First-principles data

MACE-MPA-0 (machine-learned potential) run on Ba2Cd2SeS3O16 in P1 finished: compression modulus = 43 GPa
PBEsol run on MnFe6Pt3Ni4 in P4mm finished: compression modulus = 210 GPa
PET-MAD-S 1.6 (machine-learned potential) run on V5Sn in Cmmm finished: compression modulus = 172 GPa
PBEsol run on LaPt2Ga in P6_3/mmc finished: compression modulus = 113 GPa
PET-OMat-S (machine-learned potential) run on Mg2AgGaSe4 in I-42m finished: compression modulus = 46 GPa
PBEsol run on TaW3Mo4 in P2/m finished: compression modulus = 288 GPa
MACE-MPA-0 (machine-learned potential) run on TaV2Co5 in I4/mmm finished: compression modulus = 190 GPa
PBEsol run on Ta8Mo in I4/mmm finished: compression modulus = 216 GPa
MACE-MPA-0 (machine-learned potential) run on VTaNbC3 in I4mm finished: compression modulus = 317 GPa
PBEsol run on Sr2Rh3Sb4 in Fmmm finished: compression modulus = 60 GPa
PET-OMat-S (machine-learned potential) run on BaSn2Te3 in P-3m1 finished: compression modulus = 35 GPa
PET-OMat-S (machine-learned potential) run on AuCu5Sn6 in P-31m finished: compression modulus = 70 GPa
MACE-MPA-0 (machine-learned potential) run on NbRuAu in Cmcm finished: compression modulus = 179 GPa
PBEsol run on InAuCuBi in P3m1 finished: compression modulus = 87 GPa
MACE-MPA-0 (machine-learned potential) run on Ba3ScO in Pm-3m finished: compression modulus = 23 GPa
PET-OMat-S (machine-learned potential) run on Co3RuCu2Al6 in I4mm finished: compression modulus = 152 GPa
r2SCAN run on PdPt3Ge2 in Pmc2_1 finished: compression modulus = 182 GPa
PET-MAD-S 1.6 (machine-learned potential) run on Pd4Cu3Sn2 in C2/m finished: compression modulus = 126 GPa
MACE-MPA-0 (machine-learned potential) run on SrLaSi4 in I-4m2 finished: compression modulus = 67 GPa
PET-OMat-S (machine-learned potential) run on Ba2HgAsSb in P21/m finished: compression modulus = 25 GPa
PBEsol run on TiTaW in P3m1 finished: compression modulus = 206 GPa
r2SCAN run on Sc3PdSn2 in P4/mmm finished: compression modulus = 85 GPa
PET-OMat-S+D3(BJ) (machine-learned potential) run on Ba2CaAlGaP4 in Cm finished: compression modulus = 50 GPa
PET-OMat-S (machine-learned potential) run on Pd3Al in I4/mcm finished: compression modulus = 156 GPa
PBEsol run on TiVS3 in P2_1/m finished: compression modulus = 87 GPa
MACE-MPA-0 (machine-learned potential) run on MgMnSi in P4/nmm finished: compression modulus = 82 GPa
PBEsol run on V3W3N4 in P4mm finished: compression modulus = 343 GPa
PET-OMAD-S (machine-learned potential) run on Cs5AuP2 in R-3m finished: compression modulus = 19 GPa
PET-OMat-S (machine-learned potential) run on pyrochlore In2Ir2O7 finished: compression modulus = 176 GPa
PET-OMat-S (machine-learned potential) run on Zr2Nb2CN in P4mm finished: compression modulus = 171 GPa
PBEsol run on Ti2ZnAl3 in Cmmm finished: compression modulus = 115 GPa
SevenNet-l3i5 (machine-learned potential) run on AgCuNiSn in Ama2 finished: compression modulus = 105 GPa